the third transition state in the aqueous cleavage of the Ge-O bond of GeCl2(OH)-OGeH3 (a cluster model of GeO2) by HF2⁻ (3 further explicit waters, etchant at 1 mol/L, associative path; at this point: Ge-O breaks) was studied in ωB97M-V/SMD//B3LYP-D4, where its Ge(central)–O(leaving) Wiberg index equals 0.07, its intrinsic atomic orbital (IAO) charge on the Ge center equals 1.50 e and its leaving-oxygen IAO charge equals -0.82 e.

Within ωB97M-V/SMD//B3LYP-D4, the first transition state in the aqueous cleavage of the Ge-O bond of Ge(OH)3-OSiH3 (a cluster model of SiGe's oxide) by HF with H3O⁺ (3 further explicit waters, etchant at 1 mol/L, its parts already together, associative path; at this point: Ge-F forms and H transfer) is found to have a Ge(central)–O(leaving) Wiberg index of 0.68, an intrinsic atomic orbital (IAO) charge on the Ge center of 1.77 e, a leaving-oxygen IAO charge of -0.97 e and a WBI of the forming Ge–F bond of 0.15.

Within ωB97M-V/SMD//B3LYP-D4, the second transition state in the aqueous cleavage of the Ge-O bond of GeH2(SiH3)-OH (a cluster model of SiGe) by H2O2 (keeping its O-O bond) (3 further explicit waters, etchant at 1 mol/L, associative path; at this point: Ge-O breaks and 2 H transfers) is found to have a Ge(central)–O(leaving) Wiberg index of 0.46, an intrinsic atomic orbital (IAO) charge on the Ge center of 0.63 e and a leaving-oxygen IAO charge of -0.89 e.

Within ωB97M-V/SMD//B3LYP-D4, the first intermediate in the aqueous cleavage of the Ge-O bond of Ge(OH)3-OGe(OH)3 (a cluster model of GeO2) by HBr (3 further explicit waters, etchant at 1 mol/L, its parts already together, associative path; at this point: adduct) is found to have a Ge(central)–O(leaving) Wiberg index of 0.61, an intrinsic atomic orbital (IAO) charge on the Ge center of 1.63 e, a leaving-oxygen IAO charge of -0.93 e and a Ge-Br Wiberg bond order (new bond) of 0.42.

Within ωB97M-V/SMD//B3LYP-D4, the fourth transition state in the aqueous cleavage of the Ge-O bond of Ge(OH)2F-OSiH3 (a cluster model of SiGe's oxide) by water (3 further explicit waters, in pure water, associative path; at this point: Ge-O breaks) is found to have a Ge(central)–O(leaving) Wiberg index of 0.11, an intrinsic atomic orbital (IAO) charge on the Ge center of 1.81 e and a leaving-oxygen IAO charge of -0.90 e.

Within ωB97M-V/SMD//B3LYP-D4, the third intermediate in the aqueous cleavage of the Ge-O bond of Ge(OH)2F-OGe(OH)3 (a cluster model of GeO2) by water (3 further explicit waters, in pure water, associative path; at this point: adduct) is found to have a Ge(central)–O(leaving) Wiberg index of 0.37, an intrinsic atomic orbital (IAO) charge on the Ge center of 1.79 e and a leaving-oxygen IAO charge of -0.80 e.

Within ωB97M-V/SMD//B3LYP-D4, the fourth transition state in the aqueous cleavage of the Ge-O bond of GeF3-OSiH3 (a cluster model of SiGe's oxide) by HF (3 further explicit waters, etchant at 1 mol/L, associative path; at this point: H transfer) is found to have a Ge(central)–O(leaving) Wiberg index of 0.35, an intrinsic atomic orbital (IAO) charge on the Ge center of 1.86 e and a leaving-oxygen IAO charge of -0.80 e.

Within ωB97M-V/SMD//B3LYP-D4, the third intermediate in the aqueous cleavage of the Ge-O bond of GeF3-OGe(OH)3 (a cluster model of GeO2) by HCl (3 further explicit waters, etchant at 1 mol/L, its parts already together, associative path; at this point: adduct) is found to have a Ge(central)–O(leaving) Wiberg index of 0.42, an intrinsic atomic orbital (IAO) charge on the Ge center of 1.69 e, a leaving-oxygen IAO charge of -0.79 e and a Ge-Cl Wiberg bond order (new bond) of 0.74.

the second transition state in the aqueous cleavage of the Ge-O bond of Ge(OH)3-OGe(OH)3 (a cluster model of GeO2) by two HF (3 further explicit waters, etchant at 1 mol/L, its parts already together, associative path; at this point: H transfer) was studied in ωB97M-V/SMD//B3LYP-D4, where its Ge(central)–O(leaving) Wiberg index equals 0.46, its intrinsic atomic orbital (IAO) charge on the Ge center equals 1.79 e and its leaving-oxygen IAO charge equals -0.84 e.

transition state 2 of the Ge(OH)F2-OGe(OH)3 + OH⁻ reaction in aqueous solution (Ge–O scission, cluster model of GeO2) (3 further explicit waters, etchant at 1 mol/L, associative path; at this point: H transfer) was studied in ωB97M-V/SMD//B3LYP-D4, where its Ge(central)–O(leaving) Wiberg index equals 0.71, its intrinsic atomic orbital (IAO) charge on the Ge center equals 1.80 e and its leaving-oxygen IAO charge equals -0.95 e.

the first transition state for Ge–O bond cleavage in GeH2(SiH3)-OH (SiGe cluster model) by HF in water (3 further explicit waters, etchant at 1 mol/L, associative path; at this point: Ge-F forms and 4 H transfers) was studied in ωB97M-V/SMD//B3LYP-D4, where its Ge(central)–O(leaving) Wiberg index equals 0.52, its intrinsic atomic orbital (IAO) charge on the Ge center equals 0.66 e, its leaving-oxygen IAO charge equals -0.88 e and its WBI of the forming Ge–F bond equals 0.25.

the first intermediate in the aqueous cleavage of the Ge-O bond of Ge(OH)3-OGe(OH)3 (a cluster model of GeO2) by two HF (3 further explicit waters, etchant at 1 mol/L, its parts already together, associative path; at this point: adduct) was studied in ωB97M-V/SMD//B3LYP-D4, where its Ge(central)–O(leaving) Wiberg index equals 0.54, its intrinsic atomic orbital (IAO) charge on the Ge center equals 1.77 e, its leaving-oxygen IAO charge equals -0.94 e and its Ge-F Wiberg bond order (new bond) equals 0.49.

the first transition state in the aqueous cleavage of the Ge-O bond of GeCl3-OGeH3 (a cluster model of GeO2) by OH⁻ (3 further explicit waters, etchant at 1 mol/L, associative path; at this point: Ge-O forms and H transfer) was studied in ωB97M-V/SMD//B3LYP-D4, where its Ge(central)–O(leaving) Wiberg index equals 0.84, its intrinsic atomic orbital (IAO) charge on the Ge center equals 1.25 e, its leaving-oxygen IAO charge equals -0.90 e and its WBI of the forming Ge–O bond equals 0.04.

the GeF3-OGe(OH)3 cluster model of GeO2 at the second transition state of Ge–O cleavage by F⁻(aq) (3 further explicit waters, etchant at 1 mol/L, associative path; at this point: Ge-O forms) was studied in ωB97M-V/SMD//B3LYP-D4, where its Ge(central)–O(leaving) Wiberg index equals 0.70, its intrinsic atomic orbital (IAO) charge on the Ge center equals 1.89 e, its leaving-oxygen IAO charge equals -0.93 e and its WBI of the forming Ge–O bond equals 0.06.

the Ge(OH)3-OGe(OH)3 cluster model of GeO2 at the second transition state of Ge–O cleavage by Cl⁻(aq) (3 further explicit waters, etchant at 1 mol/L, associative path; at this point: Ge-O breaks) was studied in ωB97M-V/SMD//B3LYP-D4, where its Ge(central)–O(leaving) Wiberg index equals 0.12, its intrinsic atomic orbital (IAO) charge on the Ge center equals 1.59 e and its leaving-oxygen IAO charge equals -0.97 e.

Within ωB97M-V/SMD//B3LYP-D4, the third transition state in the aqueous cleavage of the Ge-O bond of GeF3-OGe(OH)3 (a cluster model of GeO2) by H3PO4 (3 further explicit waters, etchant at 1 mol/L, associative path; at this point: 2 H transfers) is found to have a Ge(central)–O(leaving) Wiberg index of 0.49, an intrinsic atomic orbital (IAO) charge on the Ge center of 1.79 e and a leaving-oxygen IAO charge of -0.86 e.

the fourth transition state in the aqueous cleavage of the Ge-O bond of Ge(OH)F2-OGe(OH)3 (a cluster model of GeO2) by HF (3 further explicit waters, etchant at 1 mol/L, associative path; at this point: H transfer) was studied in ωB97M-V/SMD//B3LYP-D4, where its Ge(central)–O(leaving) Wiberg index equals 0.32, its intrinsic atomic orbital (IAO) charge on the Ge center equals 1.82 e and its leaving-oxygen IAO charge equals -0.77 e.

Within ωB97M-V/SMD//B3LYP-D4, the fourth transition state in the aqueous cleavage of the Ge-O bond of Ge(OH)F2-OGe(OH)3 (a cluster model of GeO2) by OH⁻ (3 further explicit waters, etchant at 1 mol/L, associative path; at this point: Ge-O forms) is found to have a Ge(central)–O(leaving) Wiberg index of 0.61, an intrinsic atomic orbital (IAO) charge on the Ge center of 1.78 e, a leaving-oxygen IAO charge of -0.96 e and a WBI of the forming Ge–O bond of 0.09.

Within ωB97M-V/SMD//B3LYP-D4, the first transition state in the aqueous cleavage of the Ge-O bond of GeCl3-OGeH3 (a cluster model of GeO2) by HF with H3O⁺ (3 further explicit waters, etchant at 1 mol/L, its parts already together, associative path; at this point: Ge-F forms and H transfer) is found to have a Ge(central)–O(leaving) Wiberg index of 0.78, an intrinsic atomic orbital (IAO) charge on the Ge center of 1.25 e, a leaving-oxygen IAO charge of -0.88 e and a WBI of the forming Ge–F bond of 0.15.

the fourth intermediate in the aqueous cleavage of the Ge-O bond of Ge(OH)F2-OGe(OH)3 (a cluster model of GeO2) by water (3 further explicit waters, in pure water, associative path; at this point: adduct) was studied in ωB97M-V/SMD//B3LYP-D4, where its Ge(central)–O(leaving) Wiberg index equals 0.32, its intrinsic atomic orbital (IAO) charge on the Ge center equals 1.78 e and its leaving-oxygen IAO charge equals -0.78 e.

the third transition state in the aqueous cleavage of the Ge-O bond of Ge(OH)3-OGe(OH)3 (a cluster model of GeO2) by HF2⁻ with NH4⁺ (3 further explicit waters, etchant at 1 mol/L, its parts already together, associative path; at this point: Ge-O breaks) was studied in ωB97M-V/SMD//B3LYP-D4, where its Ge(central)–O(leaving) Wiberg index equals 0.09, its intrinsic atomic orbital (IAO) charge on the Ge center equals 1.83 e and its leaving-oxygen IAO charge equals -0.85 e.

the intermediate in the aqueous cleavage of the Ge-O bond of Ge(OH)3-OSiH3 (a cluster model of SiGe's oxide) by H2PO4⁻ (3 further explicit waters, etchant at 1 mol/L, associative path; at this point: adduct) was studied in ωB97M-V/SMD//B3LYP-D4, where its Ge(central)–O(leaving) Wiberg index equals 0.56, its intrinsic atomic orbital (IAO) charge on the Ge center equals 1.73 e and its leaving-oxygen IAO charge equals -0.99 e.

the second intermediate in the aqueous cleavage of the Ge-O bond of Ge(OGeH3)(OH)2-OGeH3 (a cluster model of GeO2) by water (3 further explicit waters, in pure water, associative path; at this point: adduct) was studied in ωB97M-V/SMD//B3LYP-D4, where its Ge(central)–O(leaving) Wiberg index equals 0.63, its intrinsic atomic orbital (IAO) charge on the Ge center equals 1.70 e and its leaving-oxygen IAO charge equals -0.90 e.

the second transition state in the aqueous cleavage of the Ge-O bond of Ge(OH)3-OGeH3 (a cluster model of GeO2) by HF2⁻ (3 further explicit waters, etchant at 1 mol/L, associative path; at this point: H transfer) was studied in ωB97M-V/SMD//B3LYP-D4, where its Ge(central)–O(leaving) Wiberg index equals 0.51, its intrinsic atomic orbital (IAO) charge on the Ge center equals 1.75 e and its leaving-oxygen IAO charge equals -0.86 e.